K2TaNbO6 in Amm2
functional: r²SCAN
calculated band gap E_g: 2.53 eV
experimental value: KTa0.5Nb0.5O3 (alloy): band gap = 3.6 eV

trigonal Li4Ho3ScTe8 in P-3m1
functional: HSE06
remark: 4f levels left out
calculated band gap E_g: 1.41 eV

monoclinic ZnTiN2 in P2_1
functional: HSE06
calculated band gap E_g: 2.61 eV

orthorhombic NaSrCaSiO4F in Ima2
functional: HSE06
calculated band gap E_g: 6.61 eV

orthorhombic Nb11MnSi24 in C222
functional: r²SCAN
calculated band gap E_g: 0.00 eV

cubic CaB6 in Pm-3m, without spin polarization
functional: r²SCAN
calculated band gap E_g: 0.00 eV
experimental value: CaB6 (Pm-3m): band gap = 1.0 eV

triclinic CaSc22TcSe24S24 in P1
functional: HSE06
calculated band gap E_g: 1.14 eV

Au2HfAl in Fm-3m
functional: PBEsol
calculated band gap E_g: 0.00 eV